Calculated properties

oxygen interstitial close to the amorphous SiO2/amorphous InGaZnO4 interface, in a-InGaZnO4, 4.7 Å from interface 1, bonded to 1 In, 1 O and 1 Zn for q = +2, to 1 Ga, 1 In and 1 Zn for q = -2 by HSE06 (remark: one site in one model; not converged with the cell's size; its depth differs with its charge; this method missed its lab check) → E(+1/0) − EV, with EV of amorphous SiO2 1.64 eV, trap depth below the conduction band of amorphous SiO2, +1/0 transition 5.83 eV
an O vacancy near the interface of SiO2 on the polar faces of Al0.25Ga0.75N, 3.6 Å into the amorphous SiO2 from interface 1, the metal face, (0001), of Al0.25Ga0.75N against SiO2, at a site bonded to 2 Si by HSE06 (remark: one site in one model; this method missed its lab check) → E(+1/0) − EV, with EV of amorphous SiO2 4.03 eV, trap depth below the conduction band of amorphous SiO2, +1/0 transition 3.44 eV
O vacancy in the interfacial region of orthorhombic HfO2(100) on amorphous SiO2, orthorhombic HfO2, 3.0 Å from interface 1, Hf CN = 4 by HSE06 (remark: one site in one model; this method missed its lab check) → E(+1/0) − EV, with EV of amorphous SiO2 4.73 eV, trap depth below the conduction band of amorphous SiO2, +1/0 transition 2.74 eV, trap level Et(0/-2) referenced to EV of orthorhombic HfO2 5.37 eV, E_CBM(orthorhombic HfO2) − ε(0/-2) 0.66 eV, E(0/-2) − EV, with EV of amorphous SiO2 5.95 eV, trap depth below the conduction band of amorphous SiO2, 0/-2 transition 1.53 eV